Calculated properties

HISS predicts that Sn on Ga's site with added H near the interface of amorphous SiO2 on amorphous InGaZnO4 (model 2) (6.3 Å into the amorphous InGaZnO4 from interface 1) (remark: one site in one model; shallow levels aren't counted) has a thermodynamically stable charge state for all Fermi levels in the gap of amorphous InGaZnO4 of 2 e.